Within r²SCAN, a (103)-oriented surface of Pb2Mg2Ba (No. 139) is found to have a surface energy of 0.44 J/m².
WSe2 (dopant: Nb, doping density: 10^20.6/cm³, growth: 1100 °C at anion share 0.75) was studied in r2SCAN, where its log10 of the hole concentration in cm⁻³ equals 20.60, its acceptor binding energy equals 0.0823 eV, its base-10 logarithm of the equilibrium solubility in cm⁻³ equals 21.08 and its supersaturation (μ − μ_sat) equals -0.328 eV.
Pd4Hg (I4/m) was studied in r²SCAN, where its volume equals 15.9 Å3/atom.
Within HSE, V2Mo2O11 (P-1) is found to have a calculated minimum direct band gap of 2.65 eV.